| compound | case | functional | remark | shortest Cu-Si distance from the solute [Å] | shortest Cu-Ta distance from the solute [Å] | shortest Cu-Mo distance from the solute [Å] | Bader charge of the Cu solute [e] | Hirshfeld magnetic moment of the Cu solute [μB] | Voronoi volume of the Cu solute [Å³] |
|---|---|---|---|---|---|---|---|---|---|
| copper on Mo sites in the tetragonal MoSi2(110) / Ta-terminated WC-type TaN(0001) coincidence interface | energetically preferred site, 0.71 nm² of interface per solute atom, 4:9 surface cells matched at 0.1°, mismatch strain of 2.8% and 2.5% taken up by TaN | r²SCAN | an idealized interface, with no sites tried inside the TaN | 2.31 | 2.66 | 2.90 | -0.51 | 0.00 | 13.3 |